- gaseous CoCp(C2Me2), name: (2-butyne)(cyclopentadienyl)cobalt: ωB97M-V//ωB97X-D3(BJ) (remark: a ground state's spin is unsure) energy of the optimised anion relative to the vertically formed anion -0.23 eV